Calculated properties

Crystal, Symmetry, Case, Functional, Remark, net spin magnetisation per cell [μ_B], Maximum local spin moment [μ_B]
monoclinic H₂ZnSiO₄, Pm, "point defect Al_Si, 1-in-4 replacement", WC, "doubtful: the moment doesn't fit the electron count, so bands are partly filled on this k-mesh", 0.730, 0.136
HfZrTi2O8, C222, "neutral O vacancy (next to 2 Ti and 1 Zr), 36-atom cell", DFT-PBEsol, "doubtful: the moment doesn't fit the electron count, so bands are partly filled on this k-mesh", 1.334, 0.158
Bi3TeSe2, P3m1, "neutral Bi vacancy (site 6 of 6), 36-atom cell", rev-vdW-DF2, "doubtful: the moment doesn't fit the electron count, so bands are partly filled on this k-mesh", 0.801, 0.066
Ga4TeSe2S, P3m1, "Ge substituting for Ga (site 3 of 4), 1 in 16", PBE+D3(BJ), doubtful, 0.090, 0.010
monoclinic ZnCd₂SSe₂, Cm, "neutral point defect v_Zn, 30-atom supercell", DFT-PBE, doubtful, 0.389, 0.036
monoclinic Ga₅N₂As₃, Cm, "neutral point defect v_Ga (next to 4 As), 30-atom supercell", DFT-r2SCAN, "doubtful: the moment doesn't fit the electron count, so bands are partly filled on this k-mesh", 0.637, 0.069
InCrO2Cl2, Pmm2, "V substituting for Cr, 1 in 4", rev-vdW-DF2, -, 11, 2.964
B2Te5, I4/m, "Sb substituting for Te (4-fold site), 1 in 20", DFT-r2SCAN, -, 1, 0.430